Calculated properties

1. amorphous Si3N4 surface with 4.3 NH2 nm⁻² and 4.3 NH nm⁻², reaction N-H* + Ru(EtCp)(dmpd) → N-Ru(dmpd)* + EtCpH (Ru(EtCp)(dmpd) = (2,4-dimethylpentadienyl)(ethylcyclopentadienyl)ruthenium) at a full inhibitor layer of acetylacetone (enol) (bound by Hacac + NH2* → C5H7O2* + NH3; 3.4 per nm²), less one molecule per cell,, cell footprint 1.16 nm², gas pressure set to 10 Pa: transition-state theory on r2SCAN+rVV10 (remark: not checked against measurements; a spectator ligand has slipped on or left its metal; crowded by its periodic images; its edge-sharing tetrahedra may be unusually reactive; one patch of a glass that a learned potential made; the slab has a lower form; with estimated vibrations) log10 of the prefactor of the reaction from the adsorbed state in s⁻¹ (250 °C) 12.4, log10 of the rate constant of the reaction from the adsorbed state in s⁻¹ (250 °C) -20.6
2. Ru(0001) (clean surface), reaction Ru(acac)2(CO)2 → Ru(acac)(CO)2* + acac* (Ru(acac)2(CO)2 = bis(acetylacetonato)dicarbonylruthenium) at a full inhibitor layer of (dimethylamino)trimethylsilane (bound by SiMe3(NMe2) → SiC5H14N* + ½ H2; 1.9 per nm²), cell footprint 1.57 nm², gas pressure set to 10 Pa: transition-state theory on r2SCAN+rVV10 (remark: not checked against measurements; from a constrained structure, not a true saddle; the inhibitors move aside, over an unknown barrier; with estimated vibrations) log10 of the prefactor of the reaction from the adsorbed state in s⁻¹ (250 °C) 13.1, log10 of the rate constant of the reaction from the adsorbed state in s⁻¹ (250 °C) 1.7
3. amorphous Ta2O5 with 4.7 OH per nm², reaction O-H* + HfCp2Cl2 → O-Hf(C5H5)Cl2* + CpH (HfCp2Cl2 = dichlorobis(cyclopentadienyl)hafnium), 1.27 nm² cell, gas at 10 Pa: transition-state theory on r2SCAN+rVV10 (remark: this method missed its lab check on sticking probabilities; one patch of a glass that a learned potential made; the slab has a lower form; with estimated vibrations) log10 of the prefactor of the reaction from the adsorbed state in s⁻¹ (250 °C) 11.8, log10 of the rate constant of the reaction from the adsorbed state in s⁻¹ (250 °C) 1.9
4. H-terminated Si0.5Ge0.5(100)-(2×1) (one H per dimer atom), reaction Si-H* + SiHCl3 → Si-Cl* + SiH2Cl2, cell footprint 1.22 nm², gas pressure set to 10 Pa: transition-state theory on r2SCAN+rVV10 (remark: this method missed its lab check on sticking probabilities; one random arrangement of the alloy; with estimated vibrations) log10 of the prefactor of the reaction from the adsorbed state in s⁻¹ (250 °C) 12.0, log10 of the rate constant of the reaction from the adsorbed state in s⁻¹ (250 °C) -2.7
5. amorphous Al2O3 with 7.2 OH per 100 Å² of surface, reaction [C2H3O2]* + AlMe2(OiPr) → Me* + [C2H3O2]AlMe(OiPr)* (AlMe2(OiPr) = isopropoxodimethylaluminium) at a full inhibitor layer of acetic acid (bound by AcOH + OH* → C2H3O2* + H2O; 5.4 per nm²), less one molecule per cell,, cell footprint 1.11 nm², gas pressure set to 10 Pa: transition-state theory on r2SCAN+rVV10 (remark: not checked against measurements; an unconfirmed saddle; one patch of a glass that a learned potential made; the reference layer relaxed to a lower form; the slab has a lower form; with estimated vibrations) log10 of the prefactor of the reaction from the adsorbed state in s⁻¹ (250 °C) 13.1, log10 of the rate constant of the reaction from the adsorbed state in s⁻¹ (250 °C) -7.3
6. Cu(111) (clean surface), reaction Ru(EtCp)2 → Ru(EtCp)* + EtCp* (Ru(EtCp)2 = bis(ethylcyclopentadienyl)ruthenium) at a full inhibitor layer of iodoethane (bound by EtI → C2H5* + I*; 2.7 per nm²), less one molecule per cell,, cell footprint 1.48 nm², gas pressure set to 10 Pa: transition-state theory on r2SCAN+rVV10 (remark: not checked against measurements; an unconfirmed saddle; the inhibitors move aside, over an unknown barrier; with estimated vibrations) log10 of the prefactor of the reaction from the adsorbed state in s⁻¹ (250 °C) 13.9, log10 of the rate constant of the reaction from the adsorbed state in s⁻¹ (250 °C) -8.5
7. amorphous SiO2 with 4.1 OH per 100 Å² of surface, reaction O-[C3H9Si]* + MoO2Cl2 → O-MoO2Cl* + [C3H9Si]Cl at a full inhibitor layer of (dimethylamino)trimethylsilane (bound by SiMe3(NMe2) + H* → SiC3H9* + C2H7N; 2.8 per nm²), less one molecule per cell,, cell footprint 1.45 nm², gas pressure set to 10 Pa: transition-state theory on r2SCAN+rVV10 (remark: not checked against measurements; one patch of a glass that a learned potential made; the slab has a lower form; with estimated vibrations) log10 of the prefactor of the reaction from the adsorbed state in s⁻¹ (400 °C) 13.2, log10 of the rate constant of the reaction from the adsorbed state in s⁻¹ (400 °C) 2.1
8. W(110) (clean surface), reaction Zr(NMe2)4 → Zr(NMe2)3* + NMe2* (Zr(NMe2)4 = tetrakis(dimethylamido)zirconium) at a full inhibitor layer of (dimethylamino)trimethylsilane (bound by SiMe3(NMe2) → SiC5H14N* + ½ H2; 2.0 per nm²), cell footprint 1.48 nm², gas pressure set to 10 Pa: transition-state theory on r2SCAN+rVV10 (remark: not checked against measurements; other bonds change too; the inhibitors move aside, over an unknown barrier; with estimated vibrations) log10 of the prefactor of the reaction from the adsorbed state in s⁻¹ (250 °C) 8.4, log10 of the rate constant of the reaction from the adsorbed state in s⁻¹ (250 °C) -2.7
9. amorphous MoO3 with 4.1 OH per nm² (a model of molybdenum's native oxide), reaction Hf(NMe2)4 → Hf(NMe2)3* + NMe2* (Hf(NMe2)4 = tetrakis(dimethylamido)hafnium) at a full inhibitor layer of (dimethylamino)trimethylsilane (bound by SiMe3(NMe2) + H* → SiC3H9* + C2H7N; 2.7 per nm²), 1.46 nm² cell, gas at 10 Pa: transition-state theory on r2SCAN+rVV10 (remark: not checked against measurements; a surface atom is drawn up, over an unknown barrier; from a constrained structure, not a true saddle; one patch of a glass that a learned potential made; with estimated vibrations) log10 of the prefactor of the reaction from the adsorbed state in s⁻¹ (250 °C) 9.9, log10 of the rate constant of the reaction from the adsorbed state in s⁻¹ (250 °C) 3.6
10. bare C54-TiSi2(001), reaction Hf(OtBu)4 → Hf(OtBu)3* + OtBu* (Hf(OtBu)4 = tetrakis(tert-butoxo)hafnium), 1.57 nm² cell, gas at 10 Pa: transition-state theory on r2SCAN+rVV10 (remark: this method missed its lab check on sticking probabilities; the saddle may be that of another motion; the slab has a lower form) log10 of the prefactor of the reaction from the adsorbed state in s⁻¹ (250 °C) 13.7, log10 of the rate constant of the reaction from the adsorbed state in s⁻¹ (250 °C) 5.9
11. Mo(110) (clean surface), reaction MoCl5 → MoCl5* (between the inhibitors) at a full inhibitor layer of 1-hexyne (bound by BuCCH → C6H9* + ½ H2; 5.9 per nm²), less one molecule per cell,, cell footprint 1.54 nm², gas pressure set to 10 Pa: transition-state theory on r2SCAN+rVV10 (remark: not checked against measurements; from a constrained structure, not a true saddle; the adsorbed precursor is ionized, so this holds only at about one per cell; the top may be a constrained point on the way into the layer; with estimated vibrations) log10 of the prefactor of the reaction from the adsorbed state in s⁻¹ (400 °C) 12.2, log10 of the rate constant of the reaction from the adsorbed state in s⁻¹ (400 °C) 7.4
12. Cu2O(100) with 5.6 bridging OH per nm² (a model of copper's native oxide), reaction C3H9Si* + H2O → C3H10OSi + H* at a full inhibitor layer of (dimethylamino)trimethylsilane (bound by SiMe3(NMe2) + H* → SiC3H9* + C2H7N; 2.8 per nm²), 1.43 nm² cell, gas at 10 Pa: transition-state theory on r2SCAN+rVV10 (remark: this method missed its lab check on layers' densities and losses; with estimated vibrations) log10 of the prefactor of the reaction from the adsorbed state in s⁻¹ (250 °C) 15.2, log10 of the rate constant of the reaction from the adsorbed state in s⁻¹ (250 °C) 1.4
13. Pt(111) (clean surface), reaction Ru(tmm)(CO)3 → C7H5O3Ru* + H* (by C-H scission; Ru(tmm)(CO)3 = tricarbonyl(trimethylenemethane)ruthenium) at a full inhibitor layer of aniline (bound by aniline → aniline*; 1.8 per nm²), cell footprint 1.67 nm², gas pressure set to 10 Pa: transition-state theory on r2SCAN+rVV10 (remark: not checked against measurements; from a constrained structure, not a true saddle; the inhibitors move aside, over an unknown barrier; the top may be a constrained point on the way into the layer; with estimated vibrations) log10 of the prefactor of the reaction from the adsorbed state in s⁻¹ (250 °C) 12.1, log10 of the rate constant of the reaction from the adsorbed state in s⁻¹ (250 °C) 6.1
14. Si(100) (2×1) reconstructed surface with every dimer atom capped by one H, reaction MoOF4 → MoOF3* + F* (opening one of the surface's Si-Si bonds), cell footprint 1.18 nm², gas pressure set to 10 Pa: transition-state theory on r2SCAN+rVV10 (remark: this method missed its lab check on sticking probabilities; a lower path may exist; a spin crossing wasn't calculated; a structure isn't fully relaxed; an electron probably moves on adsorption; with estimated vibrations) log10 of the prefactor of the reaction from the adsorbed state in s⁻¹ (250 °C) 12.6, log10 of the rate constant of the reaction from the adsorbed state in s⁻¹ (250 °C) 1.5
15. Co(0001) (clean surface), reaction Ru(EtCp)2 → Ru(EtCp)* + EtCp* (Ru(EtCp)2 = bis(ethylcyclopentadienyl)ruthenium) at a full inhibitor layer of butanal (bound by butanal → C4H7O* + ½ H2; 6.1 per nm²), cell footprint 1.47 nm², gas pressure set to 10 Pa: transition-state theory on r2SCAN+rVV10 (remark: not checked against measurements; a structure isn't fully relaxed; a surface atom is drawn up, over an unknown barrier; from a constrained structure, not a true saddle; the top may be a constrained point on the way into the layer; with estimated vibrations) log10 of the prefactor of the reaction from the adsorbed state in s⁻¹ (250 °C) 13.1, log10 of the rate constant of the reaction from the adsorbed state in s⁻¹ (250 °C) -35.0
16. hydroxylated monoclinic ZrO2(-111) with 4.5 bridging OH nm⁻², reaction O-H* + Ru(tmm)(CO)3 → O-Ru(CO)3(tmm·H)* (Ru(tmm)(CO)3 = tricarbonyl(trimethylenemethane)ruthenium) at a full inhibitor layer of (dimethylamino)trimethylsilane (bound by SiMe3(NMe2) + H* → SiC3H9* + C2H7N; 3.0 per nm²), cell footprint 1.33 nm², gas pressure set to 10 Pa: transition-state theory on r2SCAN+rVV10 (remark: not checked against measurements; from a constrained structure, not a true saddle; with estimated vibrations) log10 of the prefactor of the reaction from the adsorbed state in s⁻¹ (250 °C) 13.2, log10 of the rate constant of the reaction from the adsorbed state in s⁻¹ (250 °C) -27.0
17. amorphous HfO2 with 6.7 OH per 100 Å² of surface, reaction O-H* + Ru(EtCp)2 → O-Ru(EtCp)* + EtCpH (Ru(EtCp)2 = bis(ethylcyclopentadienyl)ruthenium) at a full inhibitor layer of ethanol (bound by EtOH + OH* → C2H5O* + H2O; 5.9 per nm²), cell footprint 1.19 nm², gas pressure set to 10 Pa: transition-state theory on r2SCAN+rVV10 (remark: not checked against measurements; from a constrained structure, not a true saddle; one patch of a glass that a learned potential made; with estimated vibrations) log10 of the prefactor of the reaction from the adsorbed state in s⁻¹ (250 °C) 12.5, log10 of the rate constant of the reaction from the adsorbed state in s⁻¹ (250 °C) -52.8
18. bare tetragonal W2N(001), of the β-Mo2N type, reaction H2 → H* + H* (with one H going to the surface's N), cell footprint 1.46 nm², gas pressure set to 10 Pa: transition-state theory on r2SCAN+rVV10 (remark: this method missed its lab check on barriers; the adsorbed molecule has a nearly broken bond; the slab has a lower form; with estimated vibrations) log10 of the prefactor of the reaction from the adsorbed state in s⁻¹ (250 °C) 13.4, log10 of the rate constant of the reaction from the adsorbed state in s⁻¹ (250 °C) 1.3
19. clean (100)-oriented TiN surface, reaction [C5HF6O2]* + MoCl5 → Cl* + [C5HF6O2]MoCl4* at a full inhibitor layer of hexafluoroacetylacetone (enol) (bound by Hhfac → C5HO2F6* + ½ H2; 2.8 per nm²), cell footprint 1.78 nm², gas pressure set to 10 Pa: transition-state theory on r2SCAN+rVV10 (remark: not checked against measurements; from a constrained structure, not a true saddle; the adsorbed precursor is ionized, so this holds only at about one per cell; with estimated vibrations) log10 of the prefactor of the reaction from the adsorbed state in s⁻¹ (400 °C) 10.8, log10 of the rate constant of the reaction from the adsorbed state in s⁻¹ (400 °C) -12.7